* RbBe$_2$P$_3$O$_{10}$ (C2/c, No. 15), beryllium interstitial (Be$_{i}$): r²SCAN with HSE06 band edges unpaired electron count at charge +2 0.00, unpaired electron count at charge 0 0.00, unpaired electron count at charge -2 0.00, unpaired electron count at charge -3 1
* wurtzite gallium(III) phosphide, antisite gallium on the phosphorus sublattice (Ga$_{P}$): r²SCAN with HSE06 band edges unpaired electron count at charge +1 1, unpaired electron count at charge 0 0.00, unpaired electron count at charge -1 1, unpaired electron count at charge -2 0.00
* KNaS (Pnma, No. 62), hydrogen at an interstitial site (H$_{i}$): r²SCAN with HSE06 band edges unpaired electron count at charge +1 0.00, unpaired electron count at charge 0 1, unpaired electron count at charge -1 0.00
* lithium tetrafluoroaurate (C2/c, No. 15), chlorine at the fluorine position (Cl$_{F}$), 8f (0.13, 0.34, 0.18): r²SCAN with HSE06 band edges unpaired electron count at charge +1 1, unpaired electron count at charge 0 0.00
* CdBeTe2 (I-42d), interstitial Be: r²SCAN+rVV10 with HSE06 band edges (remark: further charges may be stable) unpaired electron count at charge +2 0.00, unpaired electron count at charge 0 0.00, unpaired electron count at charge -1 1, unpaired electron count at charge -2 0.00
* SrCuSb (P6$_3$/mmc, No. 194), lanthanum at the strontium position (La$_{Sr}$): r²SCAN+rVV10 with HSE06 band edges unpaired electron count at charge +1 0.00, unpaired electron count at charge 0 1
* rutile HfO2 (P42/mnm), N on O's site: r²SCAN with HSE06 band edges (remark: further charges may be stable) unpaired electron count at charge 0 1, unpaired electron count at charge -1 0.00
* aluminum orthovanadate (P-1, No. 2), hydrogen at an interstitial site (H$_{i}$): r²SCAN with HSE06 band edges unpaired electron count at charge +1 0.00, unpaired electron count at charge 0 1
* monoclinic Ag₂HgSnTe₂S₂ (#5), S-site N: r²SCAN+rVV10 with HSE06 band edges unpaired electron count at charge 0 1, unpaired electron count at charge -1 0.00
* 4H-silicon carbide, molybdenum at an interstitial site (Mo$_{i}$): r²SCAN with HSE06 band edges unpaired electron count at charge +4 0.00, unpaired electron count at charge +3 1, unpaired electron count at charge +1 1, unpaired electron count at charge 0 0.00
* calcium titanium silicate (C2/c, No. 15), antisite silicon on the titanium sublattice (Si$_{Ti}$): r²SCAN with HSE06 band edges unpaired electron count at charge +3 1, unpaired electron count at charge +2 0.00, unpaired electron count at charge +1 1, unpaired electron count at charge 0 0.00
* perovskite YGaO3 (Pnma), N on O's site, site 8d at 0.2 0.55 0.7: r²SCAN with HSE06 band edges (remark: further charges may be stable) unpaired electron count at charge +3 0.00, unpaired electron count at charge +2 1, unpaired electron count at charge 0 1, unpaired electron count at charge -1 0.00
* cubic Y2O3 (Ia-3), Zr on Y's site, site 8a at 0 0 0: r²SCAN with HSE06 band edges (remark: further charges may be stable) unpaired electron count at charge +1 0.00, unpaired electron count at charge 0 1
* BaLa$_2$O$_4$ (Pnma, No. 62), antisite barium on the lanthanum sublattice (Ba$_{La}$), 4c site (0.08, 0.25, 0.39): r²SCAN with HSE06 band edges unpaired electron count at charge +1 0.00, unpaired electron count at charge 0 1, unpaired electron count at charge -1 0.00
* beta-K2CO3 (C2/c), O vacancy, site 8f at 0.17 0.4 0.69: r²SCAN with HSE06 band edges (remark: further charges may be stable) unpaired electron count at charge +2 0.00, unpaired electron count at charge +1 1, unpaired electron count at charge 0 0.00
* zinc-blende aluminium phosphide (F-43m, No. 216), phosphorus monovacancy (V$_{P}$): r²SCAN with HSE06 band edges unpaired electron count at charge +3 0.00, unpaired electron count at charge +2 1, unpaired electron count at charge +1 0.00, unpaired electron count at charge 0 1, unpaired electron count at charge -1 0.00